r2SCAN+rVV10 predicts that In2CrTe6 [C2/m] has a density ρ of 5.87 g/cm^3, an E_hull (compound itself excluded from the hull) of 131 meV per atom, an E_coh per atom of 2.91 eV atom⁻¹ and a density of states at the Fermi level of 0.18 per eV per atom.
r2SCAN+rVV10 predicts that Co3TiS5 [P-3m1] has a density ρ of 4.87 g/cm^3, an E_hull (compound itself excluded from the hull) of 40 meV per atom, an E_coh per atom of 4.74 eV atom⁻¹ and a density of states at the Fermi level of 0.30 per eV per atom.
r2SCAN gives Cu3RuO5 [P2/m] a density ρ of 6.29 g/cm^3, an E_hull (compound itself excluded from the hull) of 84 meV per atom and an E_coh per atom of 4.40 eV atom⁻¹.
r2SCAN+rVV10 gives Sc2WN4 [Imma] a density ρ of 6.35 g/cm^3, an E_hull (compound itself excluded from the hull) of 32 meV per atom and an E_coh per atom of 6.63 eV atom⁻¹.